| Compound | Symmetry | Case | Method | Result |
|---|---|---|---|---|
| CaMg2As2 | P-3m1 | Mg 2p core level, reference: magnesium, in space group 194 | r2SCAN meta-GGA | binding energy from the valence band top 49.66 eV; binding energy shift 0.16 eV; initial state part of the shift -0.73 eV; screening part of the shift 0.88 eV |
| monoclinic As2Se3 | P21/c | Se 3d5/2 core level | HSE06 hybrid DFT | binding energy from the valence band top 52.83 eV |
| InGaO3 | R-3 | O 1s core level | HSE06 hybrid DFT | binding energy from the valence band top 526.50 eV |
| Sn3Ba4O10 | #139 | O 1s | HSE06 hybrid DFT | binding energy from the valence band top 526.26 eV |
| SmAlO3 | Pnma | O 1s core level | HSE06 hybrid DFT | binding energy from the valence band top 526.61 eV |
| AlInP2 | #122 | Al 2p3/2 | HSE06 hybrid DFT | binding energy from the valence band top 72.41 eV |
| WMo3S8 | P-6m2 | S 2p core level, reference: 2H-TaS2, in space group 194 | r2SCAN meta-GGA | binding energy from the valence band top 161.91 eV; binding energy shift 1.10 eV; initial state part of the shift 0.85 eV; screening part of the shift 0.24 eV |
| hexagonal Al2BaO4 | #173 | Ba 3d5/2 | HSE06 hybrid DFT | binding energy from the valence band top 773.47 eV |
| Ba2VO9P2 | #15 | P 2p3/2 | r²SCAN+U | binding energy from the valence band top 133.70 eV |
| sulvanite-type TaCu3S4 | - | Ta 4f, reference: tantalum, in space group 229 | r2SCAN meta-GGA | binding energy from the valence band top 23.36 eV; binding energy shift 1.76 eV; initial state part of the shift 0.82 eV; screening part of the shift 0.94 eV |
| Ag2CO3 | P21/m | C 1s core level | HSE06 hybrid DFT | binding energy from the valence band top 287.39 eV |
| BaTi2O5 | Pnma | Ti 2p3/2 core level | HSE06 hybrid DFT | binding energy from the valence band top 454.83 eV |